We ran GGA-PBE on rhombohedral Zr$_2$BC [R$\bar{3}$m, no. 166] and found that its average DOS within approximately ±0.2 eV of the Fermi level is 0.431 states/eV per atom and its mean magnitude of the group velocity on the Fermi surface is 5.504 10⁵ m/s.